At the r2SCAN+rVV10 level, a slab model of the monoclinic HfO2 (-101) surface (P21/c, free-standing, 8 cation layers) (3 H2O(ads) per side per cell, cell area 35 Å²) (remark: this method missed its lab check) shows a surface energy (mean of both faces, relative to the crystal and free H2O at 0 K) of -0.26 J m⁻² and an E_ads per H2O on the clean slab (negative if exothermic) of -1.521 eV.
At the r2SCAN+rVV10 level, a loss peak (mostly the O-H stretch of hydrogen-bonded OH bonded to two Al; the lower in wavenumber of 2 such) in the infrared difference spectrum (after less before, reacting groups only, field normal to the surface, 20 cm-1 line width) of the step O-H* + O-MoF5* → (O)2MoF4* + HF (earlier: MoF6 binds at O-H and loses F as HF) on hydroxylated alpha-Al2O3 (0001) carrying 15.3 × 10¹⁴ bridging OH/cm² (cell area 1.4 nm²) (remark: such values missed their lab check in r2SCAN+rVV10; the product may have lower forms) shows an ω_harm of 3772 cm-1.
According to HISS, F occupying the oxygen site in amorphous 2:1:2 In-Ga-Zn oxide (O site originally coordinated by Zn (1.97 Å) and two In (2.04 and 2.09 Å)) (remark: a learned potential made the glass; not checked against measurements; one site in one model) has a transition level ε(+/-) measured down from the CBM of -1.26 eV.
At the r2SCAN+rVV10 level, a freestanding anatase (I41/amd) TiO2 (001) slab with 6 cation layers (bare surfaces) (remark: not checked against measurements) shows a mean bond length in cation plane 1 from each surface, averaged over both sides of 1.879 Å, a mean bond length in cation plane 2 from each surface, averaged over both sides of 1.943 Å and a mean bond length in cation plane 3 from each surface, averaged over both sides of 1.944 Å.
According to ωB97M-V//PBE0-D3(BJ), the gas-phase reaction GeCl3(NHtBu) → GeCl3(NH2) + Me2C=CH2 (remark: not checked against measurements) has a reaction enthalpy at 298 K of 69.6 kJ mol⁻¹, a free energy change ΔG for the reaction at 298 K, 1 bar of 13 kJ mol⁻¹, a free energy change ΔG for the reaction at 500 K, 1 bar of -28 kJ mol⁻¹ and a free energy change ΔG for the reaction at 700 K, 1 bar of -68 kJ mol⁻¹.
At the RPBE//r2SCAN+rVV10 level, the etch step (*Si)2SiCl2 + Cl(g) → (*Si)SiCl3 + *Si• (Cl• breaking the Si-Si back bond; once the site has reacted with 1 Cl2) on Si(100)-(2×1) passivated with one Cl per dimer atom (two per dimer) (1.18 nm² surface cell) (remark: not checked against measurements; includes the strain of a crowded layer; the path was followed in a higher electronic state; without the halogen atom's spin-orbit coupling) shows an E(product) − E(separated reactants) of -1.90 eV.
At the HSE06-D3(BJ)//r2SCAN+rVV10 level, the reaction H* + H* → H2(g) (recombinative desorption) at two neighbouring top atoms (N-H and N-H) on hydrogen-terminated AlN(000-1) surface (θ_H = 0.75 ML, cell area 1.00 nm²) (remark: not checked against measurements; the path was followed in a higher electronic state) shows a ΔE_rxn (adsorbed products, before desorption) of 5.10 eV and a product desorption energy of 0.08 eV.
At the RPBE on rescaled r2SCAN geometries level, an unsupported 0.4-nm-thick nanosheet with (110) faces, made of rhodium metal (space group Fm-3m) (3 monolayers) (remark: not checked against measurements) shows an E − E_bulk per atom at 0 K of 0.908 eV per atom and an excess energy normalized by the nominal surface area at 0 K of 2.08 J m⁻².
At the r2SCAN+rVV10 level, one Pt atom on free-standing monolayer 1H-WSe2 with O in place of one Se of the upper face (where it lands from above) (remark: this method missed its lab check) shows a height above the mid-plane of the sheet of 2.75 Å.
According to RPBE, a coherent epitaxial Cu film on Ir(110) (remark: the same calculation in r2SCAN+rVV10 missed its lab check on wetting) has an energy change per atom on transferring metal from its unstrained bulk to monolayer 1 (negative when it wets) of -0.57 eV, a ΔE per atom for adding monolayer 2 from unstrained bulk metal of -0.06 eV, a ΔE per atom for adding monolayer 3 from unstrained bulk metal of 0.07 eV, a Δγ = (EML/sub − E_sub − N E_bulk)/A of -0.86 J m⁻², a first-layer binding energy per atom with respect to isolated gas-phase atoms (positive if bound) of 3.61 eV and an energy per film atom to move the first monolayer from on top of the substrate to just below its top layer of 0.94 eV.
At the HSE06 hybrid DFT level, tetragonal (P42/nmc) HfO2:Sc with Sc at a cation-site fraction of 6.25% and compensating V_O at an O-site fraction of 1.56% (stress-free, Hf30Sc2O63 SQS supercell, one configuration) (remark: not checked against measurements) shows a calculated band gap Eg (counting any defect levels) of 5.82 eV.
At the HSE06 hybrid DFT level, the complex formed by the H interstitial and the H interstitial in monoclinic zirconium dioxide (space group P2_1/c) (charge +1, spin 1/2, about C1 symmetry, nucleus: Zr with 7 O at 2.07 to 2.27 Å, 3.25 Å from the atom with the most spin) (remark: hardly checked against measurements for such a metal; this charge is never the stable one; much of the isotropic part may be the PAW potential's error; the isotropic part is numerically unsure by about 3 MHz; the orbital term is left out, and may be large; the isotropic part lacks core polarization) shows an isotropic hyperfine parameter a for zirconium-91 of 26.7 MHz.